Computed values

## 4H-SiC (P63mc), Ti on Si's site next to interstitial C, 4H polytype, charge -1, spin 1/2, on the quasi-cubic site of Si, about Cs symmetry, nucleus: Si with 4 C at 1.84 to 1.91 Å, 4.39 Å from the atom with the most spin, mean of 2 alike
DD-PBE0 on HSE06 geometries results
remark: the isotropic part lacks core polarization
Fermi-contact hyperfine coupling a for silicon-29: -15.9 MHz
A_dip(²⁹Si) (A∥ = A_iso + 2A_dip): -1.10 MHz

## diamond cubic Si (Fd-3m), Au on Si's site next to Sb on Si's site, charge 0, spin 1, about C3v symmetry, nucleus: Si with 4 Si at 2.34 to 2.36 Å, 5.85 Å from the atom with the most spin, mean of 3 alike
DD-PBE0 on HSE06 geometries results
remark: the ground state is unsure; the isotropic part lacks core polarization
Fermi-contact hyperfine coupling a for silicon-29: -5.86 MHz
A_dip(²⁹Si) (A∥ = A_iso + 2A_dip): -1.41 MHz

## beta-silicon nitride (P6₃/m), germanium atom occupying a silicon lattice site paired with a phosphorus atom occupying a silicon lattice site (Ge_Si–P_Si), charge 0, spin 1/2, about C1 symmetry, nucleus: Si with 4 N at 1.74 Å, 4.52 Å from the atom with the most spin
HSE06 results
remark: this charge is never the stable one; the isotropic part lacks core polarization
Fermi-contact hyperfine coupling a for silicon-29: -16.4 MHz
A_dip(²⁹Si) (A∥ = A_iso + 2A_dip): -0.94 MHz